Simulation summary

Calculations on Zn6SeSTe4 (space group I222, #23) (-2.4% (010) biaxial strain, out-of-plane dimension fixed) with HSE yield a lowest optical-branch frequency at the BZ center (negative for an imaginary mode) of 47.02 cm⁻¹.